First-principles data

strained cells' levels (r2SCAN, without spin-orbit coupling) gives KGaSbH (P3m1) (temperature: 300, bands: hse06, carriers: electrons, doping: 19) an electron deformation potential of 6.6 eV.

strained cells' levels (r2SCAN, without spin-orbit coupling) predicts that ZrSe2 (P-3m1) has an electron deformation potential of 3.2 eV.